r²SCAN predicts that the point defect S_P in RaCd₂P₂ (P3̄m1, No. 164) (substitution level 1/12) has a lattice constant a of 4.490 Å, a lattice constant c of 7.751 Å, a mean distance from the doped site to its 4 nearest neighbours of 2.843 Å and a change in volume per atom of 0.997 %.
r²SCAN gives the point defect P_S (site 2 of 4) in a sheet of Hf₄ZrS₈Te₂ (substitution level 1/24) a lattice constant a of 3.688 Å, a lattice constant b of 32.31 Å, a height between the outermost atoms of 4.073 Å, a mean distance from the doped site to its 3 nearest neighbours of 2.516 Å and a change in area per atom of -0.498 %.
r²SCAN gives TaAl₇ (Fm3̄m, No. 225) a lattice constant a of 8.000 Å.
GGA-PBEsol predicts that the point defect Bi_Te (site 4 of 4) in Ge₇S₂SeTe₄ (Cm, No. 8) (substitution level 1/12) (remark: doubtful: the cells may differ in a second way, such as a distortion that only some of them made, so their differences needn't come from the stated change) has a lattice constant a of 6.928 Å, a lattice constant b of 4.017 Å, a lattice constant c of 23.69 Å and a change in volume per atom of -0.790 %.
r²SCAN predicts that VFe₂Pd₆ (Fmmm, No. 69) (remark: doubtful) has a lattice constant a of 3.904 Å, a lattice constant b of 11.20 Å, a lattice constant c of 11.74 Å, a density of 10.37 g/cm³, a mean distance to the nearest neighbour of 2.624 Å and a mean distance from Pd to its 12 nearest neighbours of 2.748 Å.
r²SCAN gives Bi substituting for Sn in PtCuZn3Sn2 (P63/mmc) (1 in 12) a lattice constant a of 4.320 Å, a lattice constant c of 15.39 Å, a mean distance from the doped site to its 7 nearest neighbours of 2.890 Å and a change in volume per atom of 1.043 %.
r²SCAN predicts that TaRu₃Ge₂ (P4/mmm, No. 123) has a lattice constant a of 3.013 Å, a lattice constant c of 9.438 Å, a density of 12.20 g/cm³, a mean distance to the nearest neighbour of 2.614 Å and a shortest distance between two atoms of 2.578 Å.
GGA-PBEsol predicts that the point defect Ga_Au (8-fold site) in Y₃MnAu₅ (R3̄, No. 148) (substitution level 1/20) has a lattice constant a of 8.417 Å, a lattice constant c of 17.91 Å, a mean distance from the doped site to its 2 nearest neighbours of 2.740 Å and a change in volume per atom of 0.015 %.
r²SCAN gives Pt substituting for Si in SiC2N4 (Pn-3m) (1 in 8) a lattice constant a of 6.722 Å, a mean distance from the doped site to its 4 nearest neighbours of 1.985 Å and a change in volume per atom of 3.675 %.
r²SCAN predicts that the point defect Cd_Al in orthorhombic AgAlO₂ (substitution level 1/8) has a lattice constant a of 5.501 Å, a lattice constant b of 6.982 Å, a lattice constant c of 5.449 Å, a mean distance from the doped site to its 4 nearest neighbours of 2.152 Å and a change in volume per atom of 2.680 %.
r²SCAN gives the point defect Cl_Te in La₆IrTe₂ (P31m, No. 157) (substitution level 1/6) a lattice constant a of 8.841 Å, a lattice constant c of 4.053 Å, a mean distance from the doped site to its 9 nearest neighbours of 3.359 Å and a change in volume per atom of -1.319 %.
r²SCAN gives Sc₂GaAlN₄ (C2/m, No. 12) a lattice constant a of 10.02 Å, a lattice constant b of 3.075 Å and a lattice constant c of 5.326 Å.
HSE predicts that the point defect Sb_Se (next to 2 Mg and 2 Zn) in Mg₃Zn₃S₄Se₂ (Cm, No. 8) (substitution level 1/6) has a lattice constant a of 14.90 Å, a lattice constant b of 3.952 Å, a lattice constant c of 9.581 Å, a mean distance from the doped site to its 4 nearest neighbours of 2.677 Å and a change in volume per atom of 1.410 %.
r²SCAN predicts that In substituting for Mg in Mg2Ga5 (I4/mmm) (1 in 12) has a lattice constant a of 8.601 Å, a lattice constant c of 7.083 Å, a mean distance from the doped site to its 10 nearest neighbours of 2.954 Å and a change in volume per atom of 0.950 %.
r²SCAN gives Fe substituting for Mn in SrCaMnSe3 (Cmcm) (1 in 6) (remark: not the ground state) a lattice constant a of 4.193 Å, a lattice constant b of 13.75 Å, a lattice constant c of 11.13 Å, a mean distance from the doped site to its 4 nearest neighbours of 2.485 Å and a change in volume per atom of -0.472 %.
r²SCAN predicts that the point defect Sb_Te (site 1 of 3) in Cd₆STe₅ (C222, No. 21) (substitution level 1/20) has a lattice constant a of 6.469 Å, a lattice constant b of 19.36 Å, a lattice constant c of 6.397 Å, a mean distance from the doped site to its 4 nearest neighbours of 2.802 Å and a change in volume per atom of -0.049 %.